quartz (SiO2) (space group #154) | SevenNet-l3i5 (machine-learned potential) | relative energy E_rel (reference: C2/c structure) 5.31 meV per atom
rutile SnO2 (space group P42/mnm) | rev-vdW-DF2 | relative energy E_rel (reference: C2/c structure) -336.2 meV per atom
Ta2O5 (space group #55) | DFT (PBEsol) | relative energy E_rel (reference: C2/c structure) 102.1 meV per atom
paraelectric LiNbO3 (space group R-3c) | DFT (r2SCAN) | relative energy E_rel (reference: C2/c structure) -23.88 meV per atom
AgSe (space group #66) | DFT (PBEsol) (remark: doubtful: it includes the strain energy of another functional's geometry) | relative energy E_rel (reference: C2/c structure) 32.64 meV per atom
YMn2O4 (space group #88) | PBE+U (remark: not the ground state; doubtful: it includes the strain energy of another functional's geometry) | relative energy E_rel (reference: C2/c structure) 82.93 meV per atom
αII-VPO5 | PET-OMat-S+D3(BJ) (machine-learned potential) | relative energy E_rel (reference: C2/c structure) -45.66 meV per atom
SbO2 (space group #33) | DFT (PBE) | relative energy E_rel (reference: C2/c structure) 1.51 meV per atom
pyrite-type NiAs2 (space group Pa-3) | LDA (VWN) (remark: doubtful: it includes the strain energy of another functional's geometry) | relative energy E_rel (reference: C2/c structure) -140.2 meV per atom
ilmenite-type MgGeO3 (space group #148) | DFT (PBEsol) (remark: doubtful) | relative energy E_rel (reference: C2/c structure) -15.10 meV per atom
GeO2 (space group #141) | SevenNet-l3i5+D3(BJ) (machine-learned potential) | relative energy E_rel (reference: C2/c structure) -17.15 meV per atom